RPBE ΔSCF on r²SCAN+rVV10 geometries gives a Si atom (bonded to 2 H and 2 N, and to Si of the surface) of intact adsorbed SiH2(NEt2)2 on bare TiSi2 (001) substrate (C54 phase) (coverage 0.64 × 10¹⁴ cm⁻²) (remark: its lab check passed, but had no case like this; the thin slab distorts; the surface is metastable, as it has a lower form; partly dissociated, with a bond stretched by over 18%) a BE(Si 2p3/2) relative to the Fermi edge with single-line experimental calibration of 100.09 eV and a Si 2p3/2 chemical shift referenced to the substrate's own Si 2p3/2 line of 1.02 eV.
LAK on r²SCAN geometries predicts that an O atom (bonded to 1 In and 2 Ga; 3.78 Å from the defect) at interstitial H (charge -1; as a hydroxyl; nearest metals In at 2.5 Å, In at 2.7 Å, Zn at 2.7 Å, In at 2.7 Å and In at 2.9 Å) in underdense amorphous InGaZnO4 of density 5.53 g/cm³ (remark: such values missed their lab check; a learned potential made the glass; metals trap two of the electrons, and in HSE06 such forms are almost never as stable as charge +1; includes a lasting rearrangement of the glass) has a C_Q(¹⁷O) of 5.00 MHz.